Calculated properties

Compound & System & Functional & Remark & Electron affinity [eV] \\
\hline
Bi$_2$Te$_2$Se & 2D form, biaxial in-plane strain ε = +1.5% & PBE+rVV10L & - & 4.8 \\
ZrSnP$_2$Cl$_2$ & 2D form & r2SCAN & doubtful & 5.3 \\
BiSbS$_3$ & 2D form & PBE & - & 5.0 \\
In$_2$Ga$_4$Se$_3$S$_3$ & 2D form, uniaxially strained by +6% along a shortest lattice vector & HSE06@PBE & doubtful & 4.1 \\